Relaxed structures from a DFT study of Zn on Ge's site at the perfect screw dislocation in Ge (Fd-3m)

They can include metastable forms and reference structures, such as a clean host or a free molecule. Learned potentials proposed many of the starting structures, and made any amorphous part.

The defect in the dipole's cell (Ge575Zn), relaxed in r2SCAN:
576
Lattice="21.2816 -19.7002 2.0054 20.7081 19.7002 -2.014 0 0 16.0607" pbc="T T T"
Ge 30.174 10.249 -1.011
Ge 27.839 9.477 -0.787
Ge 13.867 6.905 -0.656
Ge 13.871 9.364 -0.721
Ge 25.515 6.21 -0.591
Ge 16.188 10.207 -0.585
Ge 23.176 10.281 -0.578
Ge 25.488 13.588 -0.615
Ge 18.553 6.138 -0.492
Ge 20.867 6.981 -0.486
Ge 20.857 9.442 -0.531
Ge 16.186 12.668 -0.549
Ge 23.168 12.745 -0.521
Ge 18.501 13.507 -0.476
Ge 18.585 3.679 -0.342
Ge 18.477 15.967 -0.337
Ge 20.783 16.82 -0.317
Ge 20.719 19.278 -0.056
Ge 27.857 -0.336 0.033
Ge 16.445 0.379 -0.028
Ge 40.814 0.404 0
Ge 14.188 -0.473 0.054
Ge 5.838 0.472 0.085
Ge 30.104 0.564 0.257
Ge 25.768 -3.639 0.437
Ge 14.115 -2.937 0.38
Ge 5.714 2.922 0.377
Ge 36.071 3.624 0.392
Ge 33.757 2.757 0.509
Ge 28.078 -2.771 0.604
Ge 8.045 3.675 0.633
Ge 11.826 -6.295 0.747
Ge 11.835 -3.875 0.669
Ge 8.045 6.156 0.739
Ge 30.455 -6.946 0.895
Ge 31.354 6.967 0.869
Ge 31.36 9.429 0.944
Ge 30.459 -9.421 0.968
Ge 10.359 9.428 1.019
Ge 9.473 -6.989 1.079
Ge 10.359 6.958 1.097
Ge 32.777 -6.159 1.234
Ge 29.002 6.268 1.195
Ge 12.696 10.199 1.24
Ge 32.769 -3.681 1.341
Ge 28.987 3.849 1.27
Ge 26.677 10.284 1.274
Ge 26.674 12.755 1.34
Ge 7.064 -2.775 1.437
Ge 12.751 2.801 1.408
Ge 15.05 6.107 1.399
Ge 24.359 7.005 1.443
Ge 17.361 9.402 1.439
Ge 24.35 9.467 1.413
Ge 15.012 13.486 1.446
Ge 26.69 2.935 1.529
Ge 22.041 6.166 1.527
Ge 17.37 6.942 1.49
Ge 19.678 10.242 1.478
Ge 19.668 12.701 1.525
Ge 21.982 13.543 1.511
Ge 4.75 -3.642 1.559
Ge 35.105 -2.935 1.589
Ge 15.07 3.645 1.553
Ge 10.754 -0.567 1.678
Ge 19.761 2.857 1.701
Ge 22.067 3.705 1.672
Ge 21.951 16.002 1.661
Ge 34.99 -0.484 1.869
Ge 17.539 -0.452 2.041
Ge 24.423 -0.363 1.991
Ge 2.292 0.438 1.986
Ge 12.969 0.371 1.968
Ge 19.84 0.401 1.988
Ge 37.306 0.376 1.979
Ge 26.678 0.519 1.977
Ge 6.974 -0.34 2.116
Ge 20.041 -16.839 2.274
Ge 22.345 -15.983 2.298
Ge 22.265 -3.678 2.322
Ge 17.597 -2.91 2.287
Ge 22.322 -13.523 2.439
Ge 19.963 -6.992 2.448
Ge 15.289 -3.753 2.389
Ge 24.577 -2.816 2.386
Ge 37.254 2.825 2.35
Ge 4.543 3.742 2.39
Ge 17.656 -12.764 2.477
Ge 24.636 -12.68 2.518
Ge 17.65 -10.299 2.532
Ge 19.968 -9.455 2.492
Ge 15.301 -6.211 2.528
Ge 22.278 -6.143 2.464
Ge 15.336 -13.606 2.565
Ge 24.637 -10.216 2.555
Ge 26.962 -6.904 2.641
Ge 10.624 -2.894 2.616
Ge 32.54 3.634 2.639
Ge 12.986 -9.497 2.734
Ge 26.952 -9.368 2.7
Ge 12.988 -7.046 2.741
Ge 29.289 -6.082 2.843
Ge 29.281 -3.587 2.773
Ge 30.068 0.532 2.843
Ge 9.2 3.01 2.766
Ge 32.548 6.103 2.795
Ge 9.102 0.6 3.049
Ge 30.175 10.26 3.01
Ge 33.979 -7.047 3.24
Ge 8.299 -6.133 3.158
Ge 30.202 2.94 3.164
Ge 11.548 6.118 3.175
Ge 8.314 -3.657 3.282
Ge 11.551 3.646 3.319
Ge 27.847 7.007 3.268
Ge 13.863 9.4 3.3
Ge 27.844 9.471 3.259
Ge 31.624 -2.873 3.369
Ge 25.525 6.192 3.447
Ge 13.872 6.934 3.365
Ge 16.188 10.215 3.431
Ge 23.171 10.272 3.436
Ge 25.483 13.574 3.388
Ge 18.545 6.129 3.521
Ge 20.862 6.972 3.525
Ge 20.852 9.433 3.483
Ge 16.179 12.675 3.466
Ge 23.165 12.735 3.491
Ge 18.495 13.516 3.541
Ge 36.281 -3.755 3.591
Ge 3.545 -2.839 3.627
Ge 16.262 2.818 3.62
Ge 25.551 3.727 3.569
Ge 38.588 -2.911 3.692
Ge 23.241 2.887 3.699
Ge 18.574 3.668 3.668
Ge 18.47 15.977 3.682
Ge 20.776 16.825 3.704
Zn 28.011 -0.344 3.836
Ge 38.535 -0.452 3.934
Ge 3.38 -0.393 3.985
Ge 21.01 -0.418 4.026
Ge 16.306 0.37 3.994
Ge 23.296 0.428 3.992
Ge 33.994 0.368 4.012
Ge 40.836 0.401 3.988
Ge 20.696 19.28 3.988
Ge 13.987 -0.489 4.103
Ge 5.636 0.459 4.066
Ge 23.521 -16.807 4.279
Ge 18.86 -16.029 4.317
Ge 18.768 -3.728 4.311
Ge 21.074 -2.875 4.292
Ge 31.767 -0.53 4.255
Ge 18.791 -6.188 4.449
Ge 14.111 -2.938 4.393
Ge 5.712 2.924 4.394
Ge 36.063 3.645 4.423
Ge 18.833 -13.566 4.464
Ge 25.808 -13.499 4.528
Ge 21.149 -12.721 4.456
Ge 21.142 -10.257 4.502
Ge 23.46 -9.415 4.548
Ge 16.477 -7.027 4.523
Ge 23.458 -6.949 4.497
Ge 25.802 -3.626 4.459
Ge 14.166 -12.787 4.621
Ge 16.48 -9.488 4.556
Ge 25.775 -6.102 4.606
Ge 11.778 -3.69 4.646
Ge 33.746 2.797 4.554
Ge 28.128 -12.681 4.704
Ge 14.165 -10.331 4.691
Ge 28.13 -10.221 4.722
Ge 11.781 -6.17 4.749
Ge 28.097 -2.712 4.696
Ge 7.99 3.861 4.688
Ge 8.001 6.282 4.77
Ge 30.464 -6.972 4.907
Ge 31.352 6.935 4.869
Ge 30.458 -9.437 4.976
Ge 10.364 9.434 5.036
Ge 31.352 9.405 4.953
Ge 9.465 -6.972 5.106
Ge 10.355 6.972 5.106
Ge 32.821 -6.289 5.235
Ge 29.038 6.114 5.217
Ge 32.831 -3.869 5.306
Ge 29.04 3.622 5.294
Ge 12.694 10.213 5.286
Ge 26.659 10.306 5.287
Ge 7.074 -2.818 5.417
Ge 15.047 6.091 5.412
Ge 24.344 9.466 5.428
Ge 26.657 12.765 5.359
Ge 12.762 2.761 5.455
Ge 22.032 6.166 5.542
Ge 17.368 6.935 5.505
Ge 24.347 7.001 5.458
Ge 17.36 9.398 5.453
Ge 19.68 10.24 5.491
Ge 19.672 12.702 5.536
Ge 15.015 13.486 5.472
Ge 21.989 13.546 5.523
Ge 4.756 -3.664 5.56
Ge 35.111 -2.939 5.603
Ge 26.715 2.837 5.56
Ge 15.078 3.623 5.572
Ge 9.069 0.552 5.691
Ge 19.751 2.857 5.712
Ge 22.059 3.705 5.68
Ge 21.962 16.009 5.671
Ge 35.197 -0.477 5.93
Ge 26.833 0.339 5.856
Ge 17.534 -0.457 6.006
Ge 6.855 -0.389 5.98
Ge 24.502 -0.388 6.03
Ge 19.817 0.4 5.974
Ge 37.451 0.375 6.01
Ge 12.85 0.325 6.132
Ge 2.287 0.435 6.055
Ge 20.045 -16.844 6.285
Ge 22.35 -15.995 6.309
Ge 22.245 -3.693 6.337
Ge 17.586 -2.913 6.292
Ge 15.281 -3.76 6.407
Ge 24.552 -2.846 6.387
Ge 37.275 2.819 6.356
Ge 4.539 3.74 6.404
Ge 22.326 -13.533 6.452
Ge 17.657 -12.756 6.496
Ge 24.64 -12.692 6.533
Ge 17.65 -10.296 6.549
Ge 19.967 -9.455 6.51
Ge 19.958 -6.996 6.468
Ge 15.298 -6.22 6.535
Ge 22.273 -6.153 6.48
Ge 15.339 -13.595 6.593
Ge 24.632 -10.231 6.57
Ge 26.952 -6.952 6.648
Ge 9.2 2.877 6.634
Ge 12.975 -9.503 6.717
Ge 26.956 -9.419 6.709
Ge 12.976 -7.041 6.706
Ge 29.277 -3.704 6.72
Ge 32.501 3.626 6.691
Ge 10.625 -3.022 6.778
Ge 32.52 6.102 6.818
Ge 29.282 -6.162 6.864
Ge 31.709 -0.616 6.906
Ge 30.171 10.243 7.018
Ge 10.722 -0.612 7.063
Ge 8.277 -6.13 7.183
Ge 31.621 -3.027 7.23
Ge 11.527 6.112 7.183
Ge 27.838 7.008 7.226
Ge 27.838 9.464 7.241
Ge 33.976 -7.031 7.304
Ge 8.275 -3.659 7.33
Ge 30.185 2.855 7.342
Ge 11.51 3.637 7.302
Ge 13.87 9.363 7.309
Ge 25.527 6.169 7.441
Ge 13.865 6.905 7.373
Ge 16.187 10.206 7.446
Ge 25.487 13.588 7.415
Ge 18.55 6.137 7.539
Ge 20.866 6.979 7.543
Ge 20.855 9.44 7.5
Ge 23.174 10.28 7.451
Ge 16.186 12.667 7.48
Ge 23.167 12.745 7.509
Ge 36.28 -3.757 7.604
Ge 3.567 -2.842 7.632
Ge 16.278 2.825 7.646
Ge 25.545 3.695 7.571
Ge 18.501 13.508 7.555
Ge 38.584 -2.91 7.719
Ge 23.228 2.883 7.705
Ge 18.584 3.679 7.687
Ge 18.478 15.967 7.693
Ge 20.783 16.822 7.714
Ge 33.837 0.315 7.867
Ge 38.54 -0.457 8.005
Ge 3.521 -0.392 8.007
Ge 20.967 -0.425 8.023
Ge 27.824 -0.412 8.034
Ge 16.445 0.378 8.002
Ge 23.261 0.424 7.976
Ge 40.818 0.404 8.034
Ge 20.723 19.278 7.975
Ge 14.187 -0.473 8.084
Ge 5.838 0.471 8.116
Ge 23.514 -16.805 8.305
Ge 18.871 -16.022 8.328
Ge 18.752 -3.728 8.325
Ge 21.057 -2.88 8.303
Ge 30.049 0.53 8.291
Ge 14.113 -2.938 8.41
Ge 5.714 2.921 8.408
Ge 36.069 3.62 8.424
Ge 18.84 -13.564 8.476
Ge 21.153 -12.72 8.468
Ge 21.143 -10.261 8.515
Ge 16.463 -7.032 8.541
Ge 23.453 -6.959 8.512
Ge 18.778 -6.189 8.463
Ge 25.757 -3.661 8.455
Ge 33.754 2.752 8.539
Ge 25.809 -13.5 8.553
Ge 14.144 -12.781 8.64
Ge 16.47 -9.492 8.572
Ge 23.459 -9.42 8.562
Ge 25.772 -6.124 8.613
Ge 28.083 -2.828 8.627
Ge 14.143 -10.312 8.705
Ge 11.834 -3.877 8.699
Ge 8.045 3.672 8.663
Ge 28.121 -12.665 8.771
Ge 28.127 -10.212 8.769
Ge 11.824 -6.298 8.777
Ge 8.045 6.152 8.771
Ge 30.469 -6.987 8.93
Ge 31.349 6.962 8.897
Ge 30.466 -9.448 9.001
Ge 31.356 9.424 8.975
Ge 9.47 -6.993 9.109
Ge 10.36 6.951 9.132
Ge 10.361 9.417 9.056
Ge 28.995 6.264 9.226
Ge 32.781 -6.17 9.264
Ge 28.987 3.841 9.296
Ge 12.697 10.194 9.272
Ge 26.677 10.281 9.3
Ge 32.778 -3.69 9.357
Ge 12.749 2.802 9.438
Ge 15.048 6.107 9.429
Ge 24.351 9.461 9.436
Ge 26.674 12.753 9.368
Ge 7.064 -2.775 9.467
Ge 17.367 6.943 9.52
Ge 24.359 6.993 9.465
Ge 17.359 9.402 9.47
Ge 19.677 10.242 9.508
Ge 15.014 13.484 9.477
Ge 21.981 13.546 9.54
Ge 4.75 -3.642 9.589
Ge 35.109 -2.937 9.617
Ge 26.708 2.904 9.596
Ge 15.068 3.646 9.582
Ge 22.04 6.163 9.556
Ge 19.667 12.701 9.555
Ge 10.753 -0.568 9.707
Ge 19.758 2.854 9.73
Ge 22.065 3.701 9.701
Ge 21.951 16.004 9.691
Ge 34.985 -0.486 9.897
Ge 24.374 -0.4 10.037
Ge 2.294 0.439 10.018
Ge 12.967 0.373 9.998
Ge 19.831 0.4 10.026
Ge 26.635 0.441 9.961
Ge 37.305 0.373 10.009
Ge 17.533 -0.454 10.075
Ge 6.974 -0.34 10.147
Ge 20.04 -16.84 10.305
Ge 22.345 -15.984 10.329
Ge 22.238 -3.696 10.346
Ge 17.591 -2.912 10.318
Ge 15.285 -3.756 10.42
Ge 24.545 -2.847 10.396
Ge 37.256 2.823 10.38
Ge 4.544 3.742 10.421
Ge 22.321 -13.525 10.47
Ge 17.653 -12.767 10.508
Ge 24.635 -12.683 10.549
Ge 19.964 -9.461 10.522
Ge 19.955 -7 10.479
Ge 22.269 -6.156 10.492
Ge 15.333 -13.611 10.595
Ge 17.646 -10.304 10.563
Ge 24.634 -10.222 10.586
Ge 15.298 -6.214 10.559
Ge 10.624 -2.894 10.646
Ge 26.951 -9.378 10.729
Ge 26.958 -6.919 10.668
Ge 32.547 3.634 10.676
Ge 12.982 -9.501 10.764
Ge 12.986 -7.05 10.772
Ge 29.313 -3.657 10.755
Ge 9.2 3.01 10.797
Ge 32.543 6.105 10.824
Ge 29.298 -6.129 10.869
Ge 30.102 0.583 10.94
Ge 30.174 10.262 11.039
Ge 9.103 0.599 11.081
Ge 8.298 -6.134 11.187
Ge 30.196 2.995 11.221
Ge 11.547 6.117 11.209
Ge 33.982 -7.052 11.27
Ge 8.315 -3.658 11.311
Ge 27.844 7.015 11.297
Ge 13.863 9.399 11.332
Ge 27.843 9.475 11.288
Ge 31.63 -2.9 11.388
Ge 11.551 3.646 11.353
Ge 13.871 6.934 11.397
Ge 25.484 13.574 11.416
Ge 18.543 6.13 11.549
Ge 25.522 6.194 11.473
Ge 20.853 9.434 11.51
Ge 16.188 10.215 11.463
Ge 23.171 10.275 11.459
Ge 16.179 12.675 11.498
Ge 23.165 12.736 11.516
Ge 36.281 -3.758 11.621
Ge 16.258 2.817 11.648
Ge 25.542 3.734 11.601
Ge 20.86 6.973 11.554
Ge 18.495 13.516 11.572
Ge 38.589 -2.912 11.722
Ge 3.546 -2.838 11.658
Ge 23.236 2.89 11.731
Ge 18.57 3.67 11.697
Ge 18.47 15.976 11.713
Ge 20.776 16.825 11.734
Ge 27.978 -0.339 11.908
Ge 38.537 -0.453 11.962
Ge 3.381 -0.393 12.016
Ge 16.3 0.371 12.025
Ge 23.287 0.435 12.036
Ge 33.972 0.37 12.031
Ge 40.838 0.401 12.017
Ge 20.697 19.281 12.017
Ge 13.982 -0.489 12.134
Ge 21.004 -0.42 12.061
Ge 5.637 0.461 12.098
Ge 23.522 -16.807 12.309
Ge 18.861 -16.028 12.347
Ge 18.766 -3.73 12.343
Ge 21.072 -2.877 12.324
Ge 31.759 -0.574 12.313
Ge 14.11 -2.938 12.425
Ge 5.712 2.924 12.425
Ge 18.833 -13.567 12.494
Ge 21.149 -12.719 12.487
Ge 21.142 -10.257 12.532
Ge 23.456 -6.948 12.526
Ge 18.79 -6.189 12.48
Ge 25.749 -3.633 12.472
Ge 36.067 3.643 12.453
Ge 25.808 -13.5 12.559
Ge 16.478 -9.49 12.586
Ge 23.461 -9.413 12.577
Ge 16.475 -7.029 12.554
Ge 25.777 -6.103 12.629
Ge 28.067 -2.771 12.602
Ge 33.749 2.799 12.591
Ge 14.164 -12.79 12.652
Ge 28.128 -12.682 12.734
Ge 14.163 -10.334 12.722
Ge 11.778 -3.69 12.677
Ge 7.991 3.863 12.719
Ge 28.13 -10.224 12.753
Ge 11.78 -6.169 12.779
Ge 8.001 6.284 12.801
Ge 30.467 -6.98 12.944
Ge 31.356 6.948 12.902
Ge 30.458 -9.442 13.011
Ge 31.355 9.415 12.983
Ge 9.465 -6.971 13.136
Ge 10.354 6.976 13.14
Ge 10.362 9.439 13.071
Ge 32.824 -6.296 13.265
Ge 32.831 -3.876 13.341
Ge 29.039 6.149 13.254
Ge 12.694 10.214 13.318
Ge 26.659 10.312 13.317
Ge 7.075 -2.817 13.447
Ge 29.045 3.672 13.35
Ge 15.048 6.091 13.442
Ge 26.658 12.768 13.389
Ge 12.762 2.76 13.486
Ge 17.368 6.935 13.536
Ge 24.342 7.02 13.48
Ge 17.362 9.399 13.483
Ge 24.341 9.476 13.452
Ge 19.681 10.24 13.521
Ge 15.013 13.487 13.502
Ge 4.757 -3.664 13.589
Ge 35.111 -2.939 13.63
Ge 26.712 2.918 13.615
Ge 15.078 3.624 13.603
Ge 22.031 6.172 13.57
Ge 19.673 12.702 13.566
Ge 21.991 13.545 13.552
Ge 9.069 0.553 13.724
Ge 19.748 2.859 13.739
Ge 22.054 3.712 13.712
Ge 21.962 16.008 13.7
Ge 35.188 -0.475 13.949
Ge 26.849 0.473 13.943
Ge 17.53 -0.456 14.035
Ge 6.856 -0.388 14.011
Ge 24.524 -0.379 14.047
Ge 19.811 0.404 14.006
Ge 37.445 0.376 14.032
Ge 2.288 0.437 14.085
Ge 12.85 0.326 14.165
Ge 20.047 -16.844 14.315
Ge 22.352 -15.993 14.339
Ge 17.59 -2.911 14.325
Ge 15.283 -3.759 14.438
Ge 22.257 -3.68 14.368
Ge 24.569 -2.827 14.428
Ge 37.278 2.82 14.387
Ge 4.54 3.743 14.434
Ge 22.328 -13.531 14.482
Ge 17.658 -12.754 14.527
Ge 19.97 -9.45 14.54
Ge 19.965 -6.989 14.498
Ge 22.281 -6.142 14.512
Ge 15.34 -13.595 14.624
Ge 24.642 -12.687 14.563
Ge 17.653 -10.293 14.58
Ge 24.635 -10.226 14.6
Ge 15.3 -6.217 14.566
Ge 12.978 -9.497 14.748
Ge 26.959 -9.407 14.737
Ge 12.978 -7.037 14.736
Ge 26.952 -6.94 14.678
Ge 29.265 -3.641 14.748
Ge 9.201 2.878 14.665
Ge 32.51 3.641 14.723
Ge 10.626 -3.021 14.809
Ge 32.528 6.114 14.85
Ge 29.274 -6.117 14.874
Ge 31.724 -0.612 14.94
Ge 10.722 -0.611 15.096
Ge 8.278 -6.128 15.213
Ge 11.528 6.112 15.213
Ge 33.974 -7.029 15.338
Ge 31.625 -3.018 15.262
Ge 11.511 3.638 15.333
Ge 27.836 7.026 15.266
Ge 8.275 -3.658 15.36
Ge 30.2 2.88 15.374
Ge 36.276 -3.756 15.637
Ge 25.525 3.763 15.602
Ge 38.582 -2.91 15.749
Ge 3.567 -2.842 15.662
Ge 16.28 2.826 15.676
Ge 23.227 2.894 15.732
Ge 33.849 0.322 15.897
Ge 38.534 -0.455 16.031
Ge 3.52 -0.392 16.037
Ge 20.98 -0.415 16.043
Ge 23.282 0.437 15.999
Ge 23.516 -16.804 16.335
Ge 21.075 -2.869 16.338
Ge 18.873 -16.021 16.357
Ge 18.766 -3.72 16.355
Ge 18.842 -13.562 16.506
Ge 21.155 -12.717 16.497
Ge 21.147 -10.256 16.546
Ge 23.461 -6.948 16.544
Ge 18.785 -6.182 16.494
Ge 25.81 -13.496 16.583
Ge 16.474 -9.486 16.603
Ge 23.463 -9.411 16.592
Ge 16.469 -7.025 16.57
Ge 25.779 -6.106 16.645
Ge 14.15 -12.772 16.671
Ge 14.148 -10.304 16.735
Ge 28.122 -12.658 16.801
Ge 28.126 -10.202 16.798
